First-principles data

| Crystal | Symmetry | Case | Method | Remark | Work function φ [eV] |
|---|---|---|---|---|---|
| ZrMo3C2N2 | C2/m | (010) surface, 7.4 Å film | HSE06 | - | 3.59 |
| Ca-Y-In compound Ca4YIn5 | P4/mmm | (110) facet, film thickness 8.0 Å | r2SCAN | doubtful: the cells may differ in a second way, such as a distortion that only some of them made, so their differences needn't come from the stated change | 3.61 |
| WMo4Si3 (tungsten molybdenum silicide) | I4/mcm | (101) facet, film thickness 8.7 Å | MVS | - | 4.43 |
| Ba-Pd-Ni-Ga compound BaPdNiGa | R3m | (11-20) facet, film thickness 8.6 Å | LDA | - | 2.71 |
| La-Ir-Au-Al compound LaIrAuAl5 | Imm2 | (100) facet, film thickness 10.3 Å | BLYP | - | 3.58 |
| Ca-Pd-Cu-Ga compound CaPdCuGa | R3m | (11-20) facet, film thickness 12.8 Å | PBEsol | - | 3.93 |
| FePdSb4 (iron palladium antimonide) | P2_1/c | (010) facet, film thickness 6.4 Å | r2SCAN+rVV10 | doubtful: the cells may differ in a second way, such as a distortion that only some of them made, so their differences needn't come from the stated change | 4.59 |
| Pt2NiGe4 (platinum nickel germanide) | R-3m | (11-20) facet, film thickness 9.8 Å | SOGGA | doubtful: the cells may differ in a second way, such as a distortion that only some of them made, so their differences needn't come from the stated change | 4.76 |
| Sc4InSnC2 (scandium indium tin carbide) | P-6m2 | (11-20) facet, film thickness 5.0 Å | r2SCAN+SOC | - | 3.32 |
| L12 Tl3Y | - | (111) facet, film thickness 5.4 Å | sX-LDA | - | 3.72 |
| La-Y-In-Ga compound LaYInGa | P4mm | (110) facet, film thickness 10.4 Å | r2SCAN | - | 3.19 |
| CoPt | P4/nmm | (100) surface, 10.7 Å film | PBEsol | - | 4.89 |
| TiNbGe (titanium niobium germanide) | P-62m | (10-10) facet, film thickness 5.9 Å | HSE06 | - | 3.97 |
| Cr-Rh compound CrRh2 | P6_3/mmc | (10-10) facet, film thickness 4.6 Å | r2SCAN | doubtful | 4.63 |
| V3PdCu | I4mm | (110) surface, 8.5 Å film | r2SCAN | - | 4.69 |
| In3AlN4 (indium aluminum nitride) | R-3m | (11-20) facet, film thickness 4.8 Å | PBEsol+D3 | doubtful | 4.43 |
| TiRhAs (titanium rhodium arsenide) | F-43m | (110) facet, film thickness 10.3 Å | LDA | - | 4.41 |
| Ca-Au-In compound CaAuIn | Pnma | (100) facet, film thickness 3.6 Å | WC | - | 2.33 |
| Y2PTe | P63/mmc | (11-20) surface, 10.1 Å film | HSE06 | - | 3.16 |
| CeCoGe3 (cerium cobalt germanide) | I4mm | (100) facet, film thickness 10.6 Å | HSE06 | - | 4.10 |
| Co4Al5Si | C2/m | (010) surface, 7.9 Å film | r2SCAN | - | 4.72 |
| Ta2NbRu2Cu | P4mm | (110) surface, 4.3 Å film | HSE12s | - | 4.46 |
| ScSb | P63/mmc | (11-20) surface, 10.2 Å film | r2SCAN+SOC | - | 4.33 |
| Ag-Cu-Zn compound Ag2CuZn3 | Cmmm | (010) facet, film thickness 6.3 Å | HSE06 | - | 4.41 |